WC run on La₂CuP₂O (space group C2/m), (001) plane strained biaxially by -1% finished: mean density of states in a window of roughly ±0.4 eV centred on EF = 0.162 states/eV per atom